Calculated properties

Zr2AlC MAX phase (P6_3/mmc, No. 194)
functional: vdW-DF3-opt1
density of states within about 0.2 eV of the Fermi level: 0.350 states/eV per atom